First-principles data

According to MACE-MPA-0 (machine-learned potential), Ru2Co3Ag (P4/mmm, tetragonal) (remark: without LO-TO splitting) has a highest zone-center phonon frequency of 198 cm⁻¹. At the PBEsol level, RuCuP (F-43m, cubic) (remark: without LO-TO splitting) shows a highest zone-center phonon frequency of 368 cm⁻¹. According to optB88-vdW, TiNbVW (F-43m) (remark: without LO-TO splitting) has a highest zone-center phonon frequency of 246 cm⁻¹. At the r²SCAN level, CsCl-type ruthenium monosilicide (Pm-3m, cubic) (-1.2% uniaxial strain along [111]) (remark: without LO-TO splitting) shows a highest zone-center phonon frequency of 266 cm⁻¹. According to MACE-MPA-0 (machine-learned potential), CaNi2InZn2 (P-3m1, trigonal) (remark: without LO-TO splitting) has a highest zone-center phonon frequency of 178 cm⁻¹. At the r²SCAN level, BaMg4Sn2Si (P4/mmm, tetragonal) (remark: without LO-TO splitting) shows a highest zone-center phonon frequency of 283 cm⁻¹. According to HSE06, RhTeS2 (C2/m) (+2.4% biaxial strain in the (001) plane, other dimensions held) (remark: without LO-TO splitting) has a highest zone-center phonon frequency of 355 cm⁻¹. According to PET-OMat-S (machine-learned potential), Mg3Cu3S4Te2 (P3m1, trigonal) (at 2 GPa) (remark: without LO-TO splitting) has a highest zone-center phonon frequency of 403 cm⁻¹. According to PBEsol, barium trisulfide (P-42_1m, tetragonal) (remark: without LO-TO splitting) has a highest zone-center phonon frequency of 458 cm⁻¹. At the LDA level, SnGe4Se4Te (R3m, rhombohedral) (remark: without LO-TO splitting) shows a highest zone-center phonon frequency of 197 cm⁻¹. According to LDA, Na2AuCl (Fm-3m, cubic) (remark: without LO-TO splitting) has a highest zone-center phonon frequency of 161 cm⁻¹. According to r²SCAN, Mg2Hg2S3Se (R3m, rhombohedral) (remark: without LO-TO splitting) has a highest zone-center phonon frequency of 362 cm⁻¹. According to PBEsol, Si3C (Imm2, orthorhombic) (-3% biaxial strain in the (001) plane) (remark: without LO-TO splitting) has a highest zone-center phonon frequency of 694 cm⁻¹. At the PBEsol level, RbIrS2 (R3m) (on the lattice of CsIrS2) (remark: without LO-TO splitting) shows a highest zone-center phonon frequency of 330 cm⁻¹. According to PBEsol, Al5N2P2Sb (R3m) (remark: without LO-TO splitting) has a highest zone-center phonon frequency of 696 cm⁻¹. At the r²SCAN level, Mg3ZnS4 (P-43m, cubic) (remark: without LO-TO splitting) shows a highest zone-center phonon frequency of 345 cm⁻¹. At the PET-MAD-S 1.6 (machine-learned potential) level, V2CN (P3m1, trigonal) (remark: without LO-TO splitting) shows a highest zone-center phonon frequency of 671 cm⁻¹. According to r²SCAN, In2Ga4AlP7 (Imm2, orthorhombic) (remark: without LO-TO splitting) has a highest zone-center phonon frequency of 452 cm⁻¹. At the PET-OMat-S (machine-learned potential) level, rutile vanadium(IV) oxide (P4_2/mnm, tetragonal) (+1% uniaxial strain along [110]) (remark: without LO-TO splitting) shows a highest zone-center phonon frequency of 761 cm⁻¹. When unstrained VO2 (low-temperature phase, P21/c) is measured, the highest zone-centre phonon is 710 cm⁻¹ (infrared-active, E perpendicular to a_m, infrared spectroscopy). At the PBEsol level, pentalithium gallate (P2/m, monoclinic) (remark: without LO-TO splitting) shows a highest zone-center phonon frequency of 667 cm⁻¹. At the r²SCAN level, CaMoAsO6 (P312, trigonal) (remark: without LO-TO splitting) shows a highest zone-center phonon frequency of 731 cm⁻¹. At the PBEsol level, TaMnIrNi (Pmmm, orthorhombic) (on the lattice of VMnIrNi) (remark: without LO-TO splitting) shows a highest zone-center phonon frequency of 305 cm⁻¹. At the CHGNet 0.3.0 (machine-learned potential) level, Fe2Al3Ga (C2, monoclinic) (+1% biaxial strain in the (001) plane) (remark: without LO-TO splitting) shows a highest zone-center phonon frequency of 392 cm⁻¹. At the LDA level, Hf2N2Se (P6_3/mmc, hexagonal) (remark: without LO-TO splitting) shows a highest zone-center phonon frequency of 637 cm⁻¹. According to PET-MAD-S 1.6 (machine-learned potential), V4Nb (R-3m, rhombohedral) (remark: without LO-TO splitting) has a highest zone-center phonon frequency of 226 cm⁻¹. At the PBEsol level, In4N2PAs (I-4, tetragonal) (+3% biaxial strain in the (001) plane) (remark: without LO-TO splitting) shows a highest zone-center phonon frequency of 481 cm⁻¹. According to r²SCAN, KAg2PSe4 (I-42m, tetragonal) (remark: without LO-TO splitting) has a highest zone-center phonon frequency of 406 cm⁻¹. At the rVV10 level, In2Ga2SSe3 (Pm, monoclinic) (-3% biaxial strain in the (001) plane, other dimensions held) (remark: without LO-TO splitting) shows a highest zone-center phonon frequency of 296 cm⁻¹. At the PET-OMat-S (machine-learned potential) level, HfTiCu (I4mm, tetragonal) (-1.5% uniaxial strain along [100]) (remark: without LO-TO splitting) shows a highest zone-center phonon frequency of 241 cm⁻¹. According to PET-OMat-S (machine-learned potential), Au3CuCl4 (I-42m, tetragonal) (on the lattice of Ag3CuCl4) (remark: without LO-TO splitting) has a highest zone-center phonon frequency of 215 cm⁻¹. At the PBEsol level, InGa2AsSb2 (Cm, monoclinic) (remark: without LO-TO splitting) shows a highest zone-center phonon frequency of 244 cm⁻¹. According to MACE-MPA-0 (machine-learned potential), Mg2Y (P6/mmm, hexagonal) (remark: without LO-TO splitting) has a highest zone-center phonon frequency of 230 cm⁻¹.